monoclinic CuAu2Te4 (space group C2/m), selenium-on-tellurium substitution (7-fold site), 1/16 substitution; optB88-vdW (remark: doubtful: it includes the strain energy of another functional's geometry); ΔE_sub: 0.01 eV
Ga4Al3P3As4 (space group R3m), neutral P interstitial, 42-atom cell, from the pure elements; PET-OMat-S (machine-learned potential); E_f: 2.63 eV
hexagonal Co3N (space group P6_322); DFT (LDA); average DOS within approximately ±0.4 eV of the Fermi level: 1.230 states/eV per atom; spin polarization P close to the Fermi level: -55.80 %; largest atomic spin magnetic moment: 1.014 μB
rhombohedral BaSrCd2 (space group R3m); DFT-HSE06; average DOS within approximately ±0.4 eV of the Fermi level: 0.779 states/eV per atom
trigonal Nb2Si3C5 (space group P3m1); v2-sregTM; average DOS within approximately ±0.4 eV of the Fermi level: 0.339 states/eV per atom
monoclinic WSi3C4 (space group Cm), (010) surface, 6.2 Å thick film; DFT-HSE06; calculated VBM–CBM gap: 0.21 eV
rhombohedral Sc4Ru2ZnGa (space group R-3m), (11-20) surface, 11.4 Å thick film; DFT-PBEsol; average DOS within approximately ±0.2 eV of the Fermi level: 0.747 states/eV per atom
In4AlAsSb4 (space group P1); TPSSh; calculated largest Eg near the Fermi energy: 0.427 eV; calculated energy gap between occupied and unoccupied states: 0.427 eV